DFT results

Within r²SCAN+rVV10, an N atom (in C10H31N5Ta, which has no bond to the surface; bonded to H, 2 C and Ta; donating an H bond to O) of reacted Ta(NMe2)5 (turned into C10H31N5Ta (with H from the slab, with no bond to the surface)) on β-Si3N4(0001) with 6.0 OH and 6.0 NH per nm² (coverage 0.67 per nm²) (remark: the surface is metastable, as it has a lower form; other products may be lower) is found to have a d(N–H) of 1.06 Å, a distance from N to its nearest bonded C neighbour of 1.47 Å, a longest N-C bond distance of 1.48 Å, a d(N–Ta) of 2.32 Å, a H···O distance as donor D in D–H···O of 1.62 Å and a perpendicular height above the outermost heavy atom of the adsorbate-free substrate of 2.4 Å.